First-principles data

- threefold-coordinated F in 3 nm HfO2 on 1.45 nm SiO2 with a −0.2 V dipole: PBEsol equivalent oxide thickness teq 2.13 nm